DFT results

At the DFT-HSE06 level, C₃Ca₃Se (space group Cmmm) (+1.5% uniaxial strain along [010], other dimensions held) (remark: without LO-TO splitting) shows a highest optical phonon frequency at Γ of 1666 1/cm.
According to HSE06+D3(BJ), HfZr3Se6Te2 (space group P3m1) (+1.5% biaxial strain in the (0001) plane, other dimensions held) has an E_strained − E_unstrained of 4.312 meV/atom and a mean in-plane stress σ_∥ (positive = tensile) of 1.827 GPa.
At the SCAN+rVV10 level, KAgF2 (space group R-3m) shows a theoretical smallest direct gap of 3.814 eV.
At the DFT-PBEsol level, AgBr₂Cl₄Fr₂Y (space group I4/mmm) shows a hole effective mass (harmonic mean over directions) of 0.720 m_e, a Voigt–Reuss–Hill shear modulus of 9.48 GPa, a Hill-averaged Young's modulus of 25.54 GPa, an elastic constant C11 of 42.21 GPa and an elastic constant C12 of 18.51 GPa.
According to DFT-r2SCAN, Cd₂HgTe₄Zn (space group P3m1) has a formation enthalpy of -0.46 eV/atom.
According to rev-vdW-DF2, CuMo₃Ru₂ (space group P4/mmm) (remark: doubtful: it includes the strain energy of another functional's geometry) has a formation enthalpy of 0.14 eV/atom.
At the DFT (LDA) level, Ag₂HfO₆W (space group R3̄) shows an effective mass of electrons of 0.46 m_e.
According to r2SCAN+SOC, Mo₂Ru₄Si₅Ti (space group I4/mmm) has a formation enthalpy of -0.55 eV/atom.
According to r2SCAN+D3(BJ), Mg₂S₃Se₂Zn₃ (space group R3m) (remark: doubtful: it includes the strain energy of another functional's geometry) has a formation enthalpy of -1.18 eV/atom.
At the DFT-HSE06 level, CaSn2Sb (space group P4/mmm) (-1.5% biaxial strain in the (001) plane) (remark: without LO-TO splitting) shows a highest optical phonon frequency at Γ of 194 1/cm.
At the HSEsol level, Ag₂GaInSeTe₃ (space group P1) shows a mean atomic volume of 29.8 Å^3/atom.
At the MS-PBEl level, Ga4Ge2TeSe (space group I-4) shows a formation enthalpy of -0.20 eV/atom.